Computed values

Calculations on Al(CH3)3Cl* → Al(CH3)2Cl* + CH3* on Al/Sc-terminated Al3Sc(111) with RPBE//rev-vdW-DF2 (remark: this method puts whole depositions too far uphill; an adsorbate has partly split) yield a reaction energy (each species adsorbed separately) of -0.48 eV.
Calculations on InCl3 on the hydroxylated (0001) face of alpha-phase Al2O3 bearing 15.3 bridging OH nm⁻² (coverage 0.73 per nm², intact) with r2SCAN+rVV10 yield a deformation energy of the surface of 1.08 eV, a deformation energy of the adsorbate of 1.17 eV, an interaction energy of the deformed adsorbate and surface of -4.79 eV, a nonlocal dispersion term of the adsorption energy of -0.46 eV, a zero-point energy change on adsorption of 0.03 eV and a highest harmonic wavenumber of the adsorbate of 314 cm-1.
Calculations on the reaction aniline → NHPh* + H* (by N-H scission, opening one of the surface's Si-O bonds) on (101) surface of α-cristobalite SiO2 with 4.9 Si–H bonds per nm² (1.63 nm² cell, gas at 10 Pa) with transition-state theory on rev-vdW-DF2//r2SCAN+rVV10 (remark: this method missed its lab check on sticking probabilities; the product can fall back, so it assumes a further step that takes 1 s; with estimated vibrations) yield a log10 of the net rate per site in s⁻¹, ignoring competing reactions (150 °C) of -25.8, a log10 of the net rate per site in s⁻¹, ignoring competing reactions (250 °C) of -23.5, a log10 of the net rate per site in s⁻¹, ignoring competing reactions (350 °C) of -21.9 and a log10 of the net rate per site in s⁻¹, ignoring competing reactions (450 °C) of -20.7.
Calculations on C on O's site in HfO2 (space group Pca21) (charge +1, spin 1/2, on the O site with 4 Hf at a mean 2.18 Å, about C1 symmetry, nucleus: O with 3 Hf at 2.04 to 2.15 Å, 2.72 Å from the atom with the most spin) with DD-PBE0 on HSE06 geometries (remark: the electron may be partly the host's own) yield an isotropic ¹⁷O hyperfine coupling a of -9.96 MHz, an axial ¹⁷O hyperfine coupling b (A∥ = a + 2b) of -5.30 MHz, a quadrupole coupling eQVzz/h of ¹⁷O of 1.63 MHz and a net spin on the atom (in its Voronoi cell) of 0.036 electrons.
Calculations on NiCp2 adsorbed on bare NiSi(010), in the setting Pnma, whose b is the shortest axis (coverage 0.89 per nm², intact) with rev-vdW-DF2 (remark: partly dissociated, with a bond stretched by over 18%; the thin slab distorts; the surface is metastable, as it has a lower form) yield a shortest bond from adsorbate C to surface Si of 1.95 Å.
With HSE06 on r2SCAN geometries, we obtain for an O atom (bonded to 2 In and 1 Ga; 3.28 Å from the defect) at an O vacancy (charge +2; the missing O was bonded to 1 In, 1 Ga and 1 Zn; nearest metals In at 1.9 Å, Zn at 2.0 Å, Ga at 2.5 Å, Ga at 3.1 Å and Ga at 3.3 Å) in amorphous InGaZnO4 (cooled at 270 K/ps) (remark: such values missed their lab check; a learned potential made the glass) a quadrupole coupling C_Q of ¹⁷O of -4.95 MHz.
Calculations on the gas-phase reaction Co(MeCp)2 + NH3 → Co(MeCp)(NH2) + MeCpH with transition-state theory on r2SCAN-D4//PBE0-D3(BJ) (remark: not checked against measurements; the saddle lies below the separated products; a ground state's spin is unsure; the products need a change of spin; the barrier from the reactants' complex may be much higher) yield a log10 of the rate per molecule in s⁻¹ under 100 Pa of the co-reactant (200 °C) of -10.3, a log10 of the rate per molecule in s⁻¹ under 100 Pa of the co-reactant (300 °C) of -8.1 and a log10 of the rate per molecule in s⁻¹ under 100 Pa of the co-reactant (400 °C) of -6.6.
With binary-encounter-Bethe (BEB) theory on Hartree-Fock orbitals with an ωB97M-V threshold, we obtain for gaseous SiH2(PMe3) (name: dihydrido(trimethylphosphine)silicon) (remark: not checked against measurements) a total electron-impact ionization cross section at 8 eV of 0.302 Å², a total electron-impact ionization cross section at 10 eV of 1.25 Å², a total electron-impact ionization cross section at 12 eV of 2.29 Å², a total electron-impact ionization cross section at 15 eV of 4.15 Å², a total electron-impact ionization cross section at 20 eV of 7.78 Å² and a total electron-impact ionization cross section at 30 eV of 12.9 Å².
Calculations on a nearest-neighbor Sb_Sn–Zn_Sn pair in rutile SnO2 (charge -1, atom: Sb with 6 O at 1.94 to 2.04 Å, part of the defect) with r²SCAN yield a Bader charge of Sb (ground state) of 3.06 e.
With rev-vdW-DF2, we obtain for NH2 adsorbed on the Al-terminated θ-CuAl2(001) surface a net Bader charge on the adsorbate of -0.90 e, a work function change on adsorption (one adsorbate per 1.46 nm²) of -0.32 eV and a highest harmonic wavenumber of the adsorbate of 3385 cm-1.
Calculations on ZnMe2 adsorbed on hydroxylated β-Ga2O3(010), with 5.8 terminal OH and 5.8 bridging OH per nm² (coverage 0.73 per nm², intact) with r2SCAN+rVV10 (remark: not checked against measurements; at best metastable, as a reacted form is lower in r2SCAN+rVV10) yield an adsorption energy (negative if bound) of -0.80 eV.
With GGA-PBEsol, we obtain for the Ni vacancy on Si-terminated fluorite NiSi2(111) (ideal cut, lowest-energy termination) (remark: not checked against measurements; which defect holds an off-stoichiometry is unsure; a lower form of the defect may exist; this ideal face wouldn't be stable in equilibrium) an effective formation energy (against the bulk, stoichiometric crystal at 300 °C) of 0.91 eV.